Computed values

* bare rutile SnO2(110), surface O atom (bonded to 2 Sn, and to Mo of the adsorbate; level with the adsorbate-free surface's top heavy atom) beside the adsorbed product of the step MoO2Cl2 → MoO2Cl* + Cl*, coverage 0.78 per nm²: r2SCAN+rVV10 (remark: the product may have lower forms) shortest bond length O-Sn 2.08 Å, longest bond length O-Sn 2.26 Å, bond length O-Mo (to the adsorbate) 2.08 Å